DFT results

We ran MACE-MPA-0 (machine-learned potential) on RbKPtI6 in F-43m, cubic and found that its volume is 42.2 Å³ per atom. We ran MACE-MPA-0 (machine-learned potential) on Hf2SnSiO8 in Cmm2, orthorhombic (+1.5% biaxial strain in the (010) plane) and found that its volume is 11.6 Å³ per atom.